Calculated properties

| crystal | case | method | remark | initial-state chemical shift of the Zn 1s binding energy from its mean in the defect-free film [eV] | Zn 1s binding energy shift without final-state effects, relative to the same atom in the absence of the defect [eV] |
|---|---|---|---|---|---|
| amorphous In-Zn oxide (In:Zn = 1:3) | Zn atom (bonded to 5 O; 3.91 Å from the defect) at an O vacancy holding one H (charge -1; as H on metal; the missing O was bonded to 2 In and 2 Zn; nearest metals Zn at 2.1 Å, In at 2.2 Å, In at 2.3 Å, Zn at 2.8 Å and Zn at 3.0 Å) | DFT (r2SCAN) | not checked against measurements; a learned potential made the glass; it may ionize in a larger cell; metals trap two of the electrons, and in HSE06 such forms are almost never as stable as charge +1; without the cell's charged background, about 0.2 eV higher per unit of positive charge; with the core hole its sign may differ | 0.02 | -0.15 |